Simulation summary

crystal  space group  case  theory  remark  result
LaRhGe3(100) slab  No. 107  6.6 Å thick film  WC  -  surface energy 1.1 J/m2
trigonal Te  P3121  I substituting for Te, 1 in 27  PBE+D3  doubtful: it includes the strain energy of another functional's geometry  substitution energy -0.1 eV